With HSE06 hybrid DFT, we obtain for Ti3Ru3IrRh2Al3 in Imm2, #44 a polycrystalline longitudinal elastic wave velocity v_l of 6.922 km/s, an isotropic aggregate V_S of 4.067 km/s and a Debye temperature (elastic) of 561.1 K.
Calculations on the Ta-Nb-Mo compound Ta4NbMo2 in Cmmm, #65 with DFT (PBEsol) yield a polycrystalline longitudinal elastic wave velocity v_l of 4.551 km/s, an isotropic aggregate V_S of 1.931 km/s and a Debye temperature (elastic) of 250.8 K.
With DFT (PBEsol), we obtain for the Cr-Au compound CrAu3 in Pm-3m, #221 (remark: not the ground state) a polycrystalline longitudinal elastic wave velocity v_l of 3.521 km/s, an isotropic aggregate V_S of 1.411 km/s and a Debye temperature (elastic) of 186.7 K.
Calculations on Cu4Hg2SiGeS8 in Pm, #6 with DFT (PBEsol) yield a polycrystalline longitudinal elastic wave velocity v_l of 4.689 km/s, an isotropic aggregate V_S of 2.330 km/s and a Debye temperature (elastic) of 291.2 K.
With DFT (PBEsol), we obtain for BaCaMg2Au4Sn2 in C222, #21 a polycrystalline longitudinal elastic wave velocity v_l of 3.220 km/s, an isotropic aggregate V_S of 1.422 km/s and a Debye temperature (elastic) of 166.2 K.
With DFT (PBEsol), we obtain for the cesium potassium silver arsenide Cs3KAg2As2 in Pm, #6 a polycrystalline longitudinal elastic wave velocity v_l of 2.435 km/s, an isotropic aggregate V_S of 1.252 km/s and a Debye temperature (elastic) of 129.2 K.
Calculations on the titanium hafnium nitride Ti2HfN3 in Immm, #71 with DFT (PBEsol) yield a polycrystalline longitudinal elastic wave velocity v_l of 7.775 km/s, an isotropic aggregate V_S of 4.559 km/s and a Debye temperature (elastic) of 696.5 K.
Calculations on XA-type Mn2FeAl with MACE-MPA-0 (machine-learned potential) yield a polycrystalline longitudinal elastic wave velocity v_l of 5.643 km/s, an isotropic aggregate V_S of 3.111 km/s and a Debye temperature (elastic) of 451.9 K.
With DFT (PBEsol), we obtain for Y2ScPt6Pd3 in C2/m a polycrystalline longitudinal elastic wave velocity v_l of 4.472 km/s, an isotropic aggregate V_S of 2.317 km/s and a Debye temperature (elastic) of 304.5 K.
With HSEsol+SOC, we obtain for Cu2AlGaSe2Te2 in C2, #5 a polycrystalline longitudinal elastic wave velocity v_l of 4.317 km/s, an isotropic aggregate V_S of 2.300 km/s and a Debye temperature (elastic) of 265.3 K.
Calculations on CuTi2Sb2P in Cm, #8 with DFT (PBEsol) yield a polycrystalline longitudinal elastic wave velocity v_l of 5.215 km/s, an isotropic aggregate V_S of 2.795 km/s and a Debye temperature (elastic) of 358.2 K.
With DFT (PBEsol), we obtain for the manganese iron cobalt silicide Mn2FeCo3Si6 in C2/m, #12 a polycrystalline longitudinal elastic wave velocity v_l of 7.449 km/s, an isotropic aggregate V_S of 3.821 km/s and a Debye temperature (elastic) of 584.6 K.
Calculations on the lutetium scandium indium sulfide LuScIn4S8 in C2/m, #12 with DFT (PBEsol) yield a polycrystalline longitudinal elastic wave velocity v_l of 4.119 km/s, an isotropic aggregate V_S of 1.740 km/s and a Debye temperature (elastic) of 204.8 K.
Calculations on Ta10ZrV in C2/m with r2SCAN meta-GGA yield a polycrystalline longitudinal elastic wave velocity v_l of 4.143 km/s, an isotropic aggregate V_S of 1.912 km/s and a Debye temperature (elastic) of 244.6 K.
With DFT (PBEsol), we obtain for Zr2Ta2SiGe in Cmcm, #63 (remark: doubtful: it relaxed to a cell whose proportions differ from the given one's by over 8%) a polycrystalline longitudinal elastic wave velocity v_l of 5.110 km/s, an isotropic aggregate V_S of 2.683 km/s and a Debye temperature (elastic) of 341.0 K.
Calculations on La4Se3SPo2 in Cm, #8 with DFT (PBEsol) yield a polycrystalline longitudinal elastic wave velocity v_l of 3.460 km/s, an isotropic aggregate V_S of 1.743 km/s and a Debye temperature (elastic) of 183.8 K.
Calculations on the gadolinium gallium oxide Gd3GaO6 in R3, #146 with HSE06 hybrid DFT yield a polycrystalline longitudinal elastic wave velocity v_l of 5.350 km/s, an isotropic aggregate V_S of 2.738 km/s and a Debye temperature (elastic) of 382.9 K.
Calculations on ordered Ba0.875Sr0.125O in P-6m2, #187 with DFT (PBEsol) yield a polycrystalline longitudinal elastic wave velocity v_l of 4.354 km/s, an isotropic aggregate V_S of 2.225 km/s and a Debye temperature (elastic) of 275.9 K.
Calculations on Al2TeS2 in Cc, #9 with DFT (PBEsol) yield a polycrystalline longitudinal elastic wave velocity v_l of 4.412 km/s, an isotropic aggregate V_S of 2.535 km/s and a Debye temperature (elastic) of 291.0 K.
With DFT (PBEsol), we obtain for the Ta-Re compound TaRe in Pm-3m, #221 a polycrystalline longitudinal elastic wave velocity v_l of 5.167 km/s, an isotropic aggregate V_S of 2.829 km/s and a Debye temperature (elastic) of 373.0 K.
With HSE06 hybrid DFT, we obtain for the magnesium yttrium nitride MgY3N in Pm-3m, #221 a polycrystalline longitudinal elastic wave velocity v_l of 5.691 km/s, an isotropic aggregate V_S of 3.337 km/s and a Debye temperature (elastic) of 385.9 K.
Calculations on Sc6Sn2N in Fm-3m with SevenNet-0 (machine-learned potential) yield a polycrystalline longitudinal elastic wave velocity v_l of 4.593 km/s, an isotropic aggregate V_S of 1.658 km/s and a Debye temperature (elastic) of 206.1 K.
Calculations on the Pd-Pt-Ni compound PdPtNi2 in P4/mmm, #123 with DFT (PBEsol) yield a polycrystalline longitudinal elastic wave velocity v_l of 5.076 km/s, an isotropic aggregate V_S of 2.591 km/s and a Debye temperature (elastic) of 370.3 K.
With DFT (PBEsol), we obtain for CaCu2SeS in C2/m a polycrystalline longitudinal elastic wave velocity v_l of 4.936 km/s, an isotropic aggregate V_S of 2.615 km/s and a Debye temperature (elastic) of 334.0 K.